cleavage of HCHO* into CH2* and O* on the (111) face of iridium predosed with 2.5 Me-amd per square nanometre, 1.61 nm² cell, Me-amd: N,N'-dimethylacetamidinate by RPBE//rev-vdW-DF2 (remark: not checked against measurements) -> Δ_rE for separately adsorbed species -0.02 eV
reaction W(C6H6)2* + O* → W(C6H6)* + cyclo[CH(O)CHCHCHCHCH]* on W(110) by RPBE//rev-vdW-DF2 (remark: this method puts whole depositions too far uphill; an adsorbate's ring lies on the surface, and has nearly left its metal) -> Δ_rE for separately adsorbed species -1.49 eV
cleavage of AlH3Cl* into AlH3* and Cl* on the Al/Cu-terminated (101) surface of θ-phase CuAl2 by optB88-vdW//rev-vdW-DF2 (remark: this method puts whole depositions too far uphill) -> Δ_rE for separately adsorbed species -0.19 eV